DFT results

According to PBEsol, the band of the bend of SiH bonded to three Si (6 modes per cell) at the reacting site before the step Si-H* + Hf(NEtMe)4 → Si-Hf(NEtMe)3* + HNEtMe on Si(100)-(2×1), with one H on each dimer atom (1.2 nm² cell) (remark: not checked against measurements) has an IIR per cell (E ⊥ surface) of 0.4 km/mol.
At the r2SCAN level, polar orthorhombic Hf0.25Zr0.75O2 (space group 29) with cation-site Gd at 6.25% and compensating O vacancies on 1.56% of the O sublattice (stress-free, one quasi-random Zr23Hf7Gd2O63 cell, lowest unconstrained path found for polarization reversal in 32 formula units) (remark: not checked against measurements) shows a ferroelectric switching energy barrier of 32.4 meV per formula unit.
According to BEEF-vdW on rev-vdW-DF2 geometries, an ordered monolayer of the amine C10H6F17N (R-NH2 → RNH2*, R = 1H,1H,2H,2H-perfluorodecyl) on bare Pd(111) (3.81 molecules per nm², 1 per cell) (remark: this kind of calculation missed its lab check; r2SCAN+rVV10's magnetism here may be an artefact; such changes were mostly too negative) has a coating-induced work function change of -1.53 eV.
According to HISS, the P–vacancy complex (P_Si–Va_N) in β-Si3N4 in P63/m, hexagonal (on the N site with 3 Si neighbours at a mean 1.74 Å, net spin 1 μB at charge +1 and 0 μB at charge 0) (remark: one charge is never the lowest (negative U); this method missed its lab check) has a trap level Et − Ev (+/0) of 1.99 eV and a trap depth Ec − Et (+/0) of 4.64 eV.
At the RPBE//rev-vdW-DF2 level, the loss of one H atom from adsorbed CH3C(O)O to the Ir(100) surface, leaving CH2C(O)O* and H* shows a reaction barrier measured from the adsorbed reactant of 1.38 eV.
At the r2SCAN level, an In atom (bonded to 6 O; 3.58 Å from the defect) at interstitial H (charge -1; as a hydroxyl; nearest metals In at 2.5 Å, In at 2.6 Å, In at 2.8 Å, In at 2.9 Å and In at 3.3 Å) in amorphous In2O3 (remark: such values missed their lab check, which had only other elements; a learned potential made the glass; it may ionize in a larger cell; metals trap two of the electrons, and in HSE06 such forms are almost never as stable as charge +1) shows a quadrupole coupling constant C_Q of ¹¹⁵In of 84 MHz and a η (EFG) of 0.88.
According to rev-vdW-DF2, an ordered monolayer of the carboxylic acid C12H25NO2 (R-COOH → RCOO* + ½ H2, R = 11-aminoundecyl) on bare TiN(100) surface (3.2 molecules per nm², 2 per cell) (remark: not checked against measurements) has an average reaction energy per adsorbate (uncoated surface and gas as reference, negative = favourable) of -3.16 eV, a SAM formation energy per area vs the unfunctionalized surface and gas-phase precursor (favorable when negative) of -10.1 eV/nm² and a bare-substrate work function of 3.18 eV.
According to r2SCAN with a full core hole, an O atom (neighbours Zn at 1.93 Å (which has 3 O), In at 2.19 Å (6 O), In at 2.20 Å (6 O), In at 2.32 Å (5 O); 2.56 Å from the defect) at an O vacancy (charge +2; the missing O was bonded to 2 In and 2 Zn; nearest metals Zn at 2.4 Å, In at 2.5 Å, Zn at 2.7 Å, In at 2.8 Å and Zn at 2.9 Å) in amorphous oxide of In and Zn in the atomic ratio 1:1 (1 eV broadening, energy scale calibrated to ZnO's measured peak) (remark: not checked against measurements; a learned potential made the glass) has a σ_peak (O K-edge absorption, 1st of 6 peaks) of 1.03 Mb, an O K-edge absorption cross section at the 2nd of 6 peaks of 0.71 Mb, an oxygen K-edge X-ray absorption cross section at peak 3 of 6 of 0.64 Mb, a maximum cross-section of the 4th of 6 peaks in the O K-edge absorption spectrum of 0.67 Mb, a maximum cross-section of the 5th of 6 peaks in the O K-edge absorption spectrum of 0.42 Mb and a maximum cross-section of the 6th of 6 peaks in the O K-edge absorption spectrum of 0.42 Mb.
According to r2SCAN+rVV10//rev-vdW-DF2, CO2* → CO* + O* on Ru(10-15) precovered with 8.9 × 10¹⁴ CO cm⁻² (1.35 nm² cell) (remark: not checked against measurements; the layer rearranges into a higher form than its reference, and a lower one may exist; the search may have missed a lower arrangement of the layer) has a reaction energy with each species adsorbed separately of -0.46 eV.
At the PW6B95-D3(BJ)//ωB97X-D3(BJ) level, the entrance-channel complex of the gas-phase Sn(CH3O)2(CH3)2 + CH3OH → Sn(CH3O)3(CH3) + CH4 protolysis (singlet) (remark: not checked against measurements) shows a H − H(separated reactants) at 298 K of -35.5 kJ mol⁻¹.
At the ωB97X-D3(BJ) level, the gas-phase protolysis Mo(CH2CHCH2)Cp(CO)2 + (CH3)2NNH2 → Mo(CH3N(CH3)NH)Cp(CO)2 + CH3CHCH2 shows an entropy of reaction at 298 K and 1 bar of 2.7 J/(mol K) and a zero-point energy correction to the reaction enthalpy of -2.9 kJ mol⁻¹.
At the r2SCAN level, Be interstitial migration in Nb in Im-3m, cubic shows a QTAIM (Bader) net atomic charge of Be at the saddle point of 0.07 e, a Be magnetic moment at the saddle point of 0 μ_B, a saddle-point relaxation volume of 13.7 Å^3 and a minimum Be-Nb distance at the transition state of 2.18 Å.
At the RPBE on rescaled r2SCAN geometries level, a freestanding 3.03-nm-thick (111)-oriented thin film of Os-Al compound OsAl in Pm-3m, cubic (35 atomic layers, both faces Al-terminated, 300 K, current along [1-21]) (remark: not checked against measurements) shows a ballistic conductance per unit width of 33.6 G₀/nm, a ballistic conductance per unit cross-sectional area of 0.849 ×10¹⁵ S/m², a ballistic conductance per area normalized to the bulk value of 0.633 and an electrical conductivity normalized to the bulk value for the same constant relaxation time of 0.405.
According to r2SCAN on r2SCAN+rVV10 geometries, the reaction Ta-N + H2 → Ta-H + H-N of one molecule with one Ta-N bond in Ta3N5 (amorphous) (at one 2.2 Å bond picked for a low transition state and for a low product, with the attacked Ta bonded to 6 N, and the leaving N to 3 Ta at angles of 94° and 172° to the bond) (remark: the same calculation in r2SCAN+rVV10 missed its lab check on reaction energies; a learned potential made the glass; other bonds change too; the search is unsure in glasses with a metal; the attacked bond doesn't fully break) has a product-state energy with the free molecule plus empty glass as the zero of energy (negative = more stable) of -0.23 eV.
According to PBEsol ΔSCF on HSE06 geometries, a Si atom (bonded to 3 Si at 2.35 to 2.50 Å; 2.0 Å from the defect's centre; 7.6 Å into the Si0.75Ge0.25 from the other interface) at a Si vacancy (charge -1; spin moment 1 μB; 7.6 Å into the Si0.75Ge0.25 from the interface) in a stack of Si0.75Ge0.25 biaxially strained to match the underlying Si(001) substrate (remark: atoms' shifts narrowly missed their lab check; one small model of the interface; includes a move of the unpaired electrons, which photoemission may not show; the frozen core made Si's shifts 12% too large in test molecules) has a final-state (screening) contribution to the Si 2p binding energy shift relative to the same atom in the defect-free structure of -0.46 eV.
At the r2SCAN level, Bi diffusion via vacancies in Ru-Al compound Ru2Al3 in I4/mmm, tetragonal (on Al's site, paired with a vacancy of Al) shows a QTAIM (Bader) net atomic charge of Bi at the saddle point of -0.30 e, a Bi magnetic moment at the saddle point of 0 μ_B, a saddle-point relaxation volume of 6.0 Å^3, a minimum Bi-Ru distance at the transition state of 2.62 Å and a minimum Bi-Al distance at the transition state of 2.69 Å.
According to r2SCAN-D4//ωB97X-D3(BJ), the gas-phase insertion SiHCl3 + GeH2 → GeH2ClSiHCl2 has a ΔH of reaction at 298 K of -159.1 kJ mol⁻¹.
According to PBE0-D3(BJ)//ωB97X-D3(BJ), the gas-phase dissociative electron attachment e⁻ + ZrCl3(hfac) → ZrCl3 + hfac⁻ (hfac: hexafluoroacetylacetonato) (remark: not checked against measurements) has a thermochemical threshold at 0 K of 1.03 eV.
According to LAK on r2SCAN geometries, an O atom (bonded to 4 Zn; 2.73 Å from the defect) at an O vacancy holding two H (charge 0; as two H on metals; the missing O was bonded to 4 Zn; nearest metals Zn at 1.9 Å, Zn at 1.9 Å, Zn at 2.3 Å, Zn at 2.4 Å and Zn at 3.1 Å) in amorphous oxide of In and Zn in the atomic ratio 1:5 (remark: such values missed their lab check; a learned potential made the glass) has a NQCC C_Q for ¹⁷O of -2.91 MHz.
According to ωB97X-D3(BJ), the reactant complex of the gas-phase ligand exchange MoCp(CO)2(NO) + Al(CH3)3 → Mo(CH3)(CO)2(NO) + Al(CH3)2Cp (singlet) has an entropy relative to the separated reactants at 298 K and 1 bar of -180.3 J/(mol K), an internuclear distance R(O–Al) of the additional bond between the two reactant fragments of 2.08 Å, a MBO(O–Al) for the additional bond between reactants 1 and 2 of 0.36 and a net Hirshfeld charge on the first reactant moiety of 0.28 e.
According to PBEsol on HSE06 geometries, the N–vacancy complex (N_O–Va_O) in C-type Y2O3 (charge +2, spin 1/2, about C1 symmetry, nucleus: Y with 4 O at 2.16 to 2.24 Å and 1 N at 2.21 Å, 2.21 Å from the atom with the most spin) (remark: the isotropic part lacks core polarization) has an isotropic hyperfine constant a of yttrium-89 of -23.9 MHz and an axial component b of the ⁸⁹Y hyperfine tensor (where A∥ = a + 2b) of -8.58 MHz.
At the r2SCAN+rVV10 level, ZrO2 (polar orthorhombic, No. 29) doped with Ba and Mo on 3.12% and 3.12% of the cation sites respectively (stress-free, one quasi-random Zr30BaMoO64 cell, uniform polarization reversal with the polar and spacer layers swapping roles) (remark: not checked against measurements) shows a ferroelectric switching energy barrier of 27.0 meV per formula unit, an energy difference between the reversed and initial states at fixed dopant positions of 1.0 meV per formula unit and a switched charge density along c divided by two (Ps) of 51.6 μC cm⁻².
At the DD-PBE0 on HSE06 geometries level, N on O's site next to a vacancy of O in MgO in Fm-3m (charge +2, spin 1/2, about C2 symmetry, nucleus: O with 6 Mg at 2.09 to 2.12 Å, 3.02 Å from the atom with the most spin, mean of 2 alike) shows a Fermi contact hyperfine coupling a_iso of ¹⁷O of -3.98 MHz, a ¹⁷O anisotropic hfi parameter (A∥ − a)/2 of -3.03 MHz, a ¹⁷O NQCC of -0.24 MHz and a spin density integrated over the atom's Voronoi cell of 0.015 electrons.
At the RPBE on rescaled rev-vdW-DF2 geometries level, H in place of one Ti atom in the top plane of the Ti(0001) surface (H sits at the side of the vacancy, whose formation is included) (remark: the same calculation in rev-vdW-DF2 missed its lab check on pure metals; magnetic, but relaxed without spin; metastable, as the impurity lies lower away from the site) shows an E_f(H_Ti) with μ_H = ½ E(H2, g) and μ_Ti from bulk Ti of 0.15 eV and an impurity segregation energy, E(this site) − E(same site type 4.5 Å deep) of -1.32 eV.
At the HSE06 level, Ta adatom on a freestanding 2H-MoS2 monolayer (remark: the adatom has sunk in, nearly as a split interstitial; the same atoms are lower as another defect; such values missed their lab check) shows a trap level Et − Ev (0/-) of 2.07 eV, a trap depth Ec − Et (0/-) of 0.15 eV and an ε(0/-1) − E_vac of -4.31 eV.
At the rev-vdW-DF2//r2SCAN+rVV10 level, the reaction Mg-O-H* + Sn(NMe2)4 → Mg-O-Sn(NMe2)3* + HNMe2 (next cycle's ligand exchange; following O-H* + MgCp2 → O-Mg(C5H5)* + CpH and then O-Mg(C5H5)* + H2O → O-Mg(OH)* + CpH; the grafted Mg is bonded to two O and one OH of the surface) on α-cristobalite SiO2(101) surface with 4.9 single silanol groups/nm² (1.63 nm² cell) (remark: not checked against measurements; the reference surface relaxed to a lower form; the starting fragment isn't quite the equation's) shows a reaction energy from separated reactants to separated products of -1.29 eV, a ΔE_rxn from separated reactants to products still adsorbed on the surface of -2.25 eV and a ΔE_des (gaseous product) of 0.96 eV.
According to LDA on r2SCAN+rVV10 geometries, a hexagonal wurtzite ZnO(0001) slab between the Hf-terminated (111) surfaces of two HfN electrodes shorted together (8 cation planes thick, rock-salt HfN strained to fit the film, single domain) (remark: not checked against measurements; an interface reacted; sensitive to the k-mesh; a band edge is near the Fermi level in r2SCAN+rVV10, so carriers may spill into the film) has an internal electric field along the film normal (positive along the polarization) of -0.8 MV/cm.
At the ωB97M-V//ωB97X-D3(BJ) level, the gas-phase protolysis WOCl3F + HF → WOCl2F2 + HCl (remark: this method missed its lab check on activation energies) shows an enthalpic barrier at 298 K from infinitely separated reactants along the singlet reaction path of 16.4 kJ mol⁻¹.
At the r2SCAN on HSE06 geometries level, a substitutional Pt impurity (Pt_Ge) in diamond-cubic Ge in Fd-3m, cubic (at the measured lattice, charge +1, spin 1/2, about C3v symmetry, nucleus: Ge with 1 Pt at 2.41 Å and 3 Ge at 2.46 Å, 2.41 Å from the atom with the most spin) (remark: sensitive to the k-mesh) shows a spin density integrated over the atom's Voronoi cell of 0.188 electrons.
According to HSE06, an O vacancy with 2 N in place of 2 O beside it near the interface of amorphous Al2O3 on β-Ga2O3(-201) (1.1 Å into the amorphous Al2O3 from interface 1) (remark: one site in one model; shallow levels aren't counted; involves a charge at which two N have bonded as N2 or its anion; the defect moves or rebonds away from this site; includes a wider rearrangement of the stack; a more oxidized form may be more stable) has a favoured charge state q at EF = E_VBM of β-Ga2O3 of 4 e and a stable charge with the Fermi level at the CBM of β-Ga2O3 of 0.00 e.
At the r2SCAN + transition-state theory with a kT/h prefactor level, an O vacancy near the interface of amorphous Hf0.5Zr0.5O2 on amorphous SiO2 (1.3 Å into the amorphous Hf0.5Zr0.5O2 from interface 2, total charge +1, reaction: H in the O vacancy → the vacancy + H on a nearby anion) (remark: one path at one site in one model; not checked against measurements) shows a decadic logarithm of the forward rate constant in 1/s, corrected for zero-point energy, at 125 °C of -21.0, a decadic logarithm of the forward rate constant in 1/s, corrected for zero-point energy, at 400 °C of -6.9, a decadic logarithm of the ZPVE-corrected rate constant of the reverse reaction in s⁻¹ at 125 °C of 9.6 and a decadic logarithm of the ZPVE-corrected rate constant of the reverse reaction in s⁻¹ at 400 °C of 11.2.
At the r2SCAN level, Ag at the coincidence interface of Cu(111) with O-terminated α-Al2O3(0001) (one solute atom per 0.72 nm², matched at 13:4 surface cells, rotated by 13.9°, Al2O3 strained by -4.2% and -4.2%) (remark: this method missed its lab check; an idealized interface, with no sites tried inside the Al2O3; the host has moments that may be an artifact; the conductor would break within itself first; the fracture surfaces are metastable; the bare oxygen-rich face may have a lower form) shows a change in ideal work of separation per segregant atom, Rice-Wang thermodynamic model, segregant on the Cu fracture surface (negative if embrittling) of -0.87 eV and a change in work of separation per unit area (solute on the Cu fracture surface) of -0.19 J m⁻².